Formula  Symmetry  System  Functional  Result
iron  Fm$\bar{3}$m, No. 225  uniaxial ε_[111] = +1.5%, ε$_{⊥}$ = 0  rMS-RPBEl  density of states within about 0.2 eV of the Fermi energy 1.233 states/eV per atom; mean Fermi velocity ⟨v$_{F}$⟩ 2.965 10⁵ m/s; DOS spin polarization near E$_{F}$ -36.64 %
MoHf$_{3}$C$_{3}$N  Amm2, No. 38  -  r2SCAN  density of states within about 0.2 eV of the Fermi energy 0.333 states/eV per atom
titanium disulfide  R$\bar{3}$m, No. 166  external pressure of 4 GPa  rev-vdW-DF2  density of states within about 0.2 eV of the Fermi energy 0.243 states/eV per atom; mean Fermi velocity ⟨v$_{F}$⟩ 3.931 10⁵ m/s
Mo$_{2}$VTi$_{2}$  R$\bar{3}$m, No. 166  external pressure of 2 GPa  LDA  density of states within about 0.2 eV of the Fermi energy 1.280 states/eV per atom
ScMnPt2  P4/mmm  -  TM  density of states within about 0.2 eV of the Fermi energy 0.354 states/eV per atom; mean Fermi velocity ⟨v$_{F}$⟩ 4.608 10⁵ m/s; DOS spin polarization near E$_{F}$ -84.82 %; maximum atom-resolved spin moment 3.628 Bohr magnetons
Hf$_{2}$S$_{3}$Te  P3m1, No. 156  -  SCAN  density of states within about 0.2 eV of the Fermi energy 0.207 states/eV per atom
Li$_{2}$Co$_{5}$Fe  I4/mmm, No. 139  -  LDA  density of states within about 0.2 eV of the Fermi energy 0.989 states/eV per atom; DOS spin polarization near E$_{F}$ -47.25 %; maximum atom-resolved spin moment 2.334 Bohr magnetons
Au2SnSb  P-6m2  -  TPSS  density of states within about 0.2 eV of the Fermi energy 0.418 states/eV per atom